First-principles data

compound; space group; case; method; remark; result; experimental value
Sc₂NO; R-3m; -; r²SCAN; -; calculated VBM–CBM gap 0.00 eV; -
Mg₂CdY₃Cu₃ intermetallic; Amm2; -2.25% (001) biaxial strain, out-of-plane dimension fixed; GGA-PBEsol; -; "N(E) within ~0.2 eV of EF 0.776 states/eV per atom; energy relative to the unstrained structure 10.91 meV per atom; mean biaxial stress (tension positive) -3.970 GPa"; -
NiAs-type ZrTe; P6₃/mmc; -; GGA-PBEsol; doubtful; Fermi-surface average of vF 3.533 10⁵ m/s; -
potassium lithium chromium oxide (KLiCrO₄); I-4; +2% (001) biaxial strain, out-of-plane dimension fixed; MGGAC; doubtful; orientationally averaged effective hole mass (harmonic average) 6.529 m₀; -
MoSn₂ intermetallic; Fddd; -; PET-OMat-S (machine-learned potential); -; average volume per atom 21.2 Å3/atom; -
ordered W₀.₅Mo₀.₅P₀.₅As₁.₅; Cm; -; HSE; -; calculated VBM–CBM gap 0.00 eV; -
La2O3; Pnma; -0.5% biaxial strain in the (100) plane; r²SCAN+D3(BJ); -; calculated minimum vertical band gap 3.147 eV; La2O3 (C-form, Ia-3): optical gap = 5.6 eV (film, onset of strong absorption, UV absorption edge)
Cr5Co; Cmmm; -; GGA-PBEsol; doubtful; formation enthalpy 0.07 eV per atom; -
cesium silver selenide (CsAgSe); Cmcm; -; GGA-PBEsol; -; formation enthalpy -0.67 eV per atom; -
sodium bismuth tin oxide (NaBiSn₂O₆); C2/m; -; HSE; -; electron band mass 0.57 m₀; -
MnCd₂ intermetallic; P4/mmm; -; GGA-PBEsol; not the ground state; "elastic constant C12 15.36 GPa; elastic constant C13 48.19 GPa; elastic constant C33 116.0 GPa; elastic constant C44 45.25 GPa; largest single-site spin moment (m_max) 3.422 Bohr magnetons; ν_VRH 0.297"; -
Si7GeSn6; Imm2; -; MACE-MPA-0 (machine-learned potential); -; formation enthalpy 0.12 eV per atom; -